r²SCAN+U+rVV10 shifted to the HSE06 gap predicts that BaMnCl<sub>5</sub> (space group No. 9) has a calculated offset of the absorption onset above the band gap of 0.07 eV, an absorption threshold for vertical transitions at α = 10 μm⁻¹ of 2.91 eV, a direct absorption coefficient at 589 nm of 0.00 per μm and a theoretical maximum power conversion efficiency of a 0.5 μm thick solar cell from direct absorption of 12.5 %.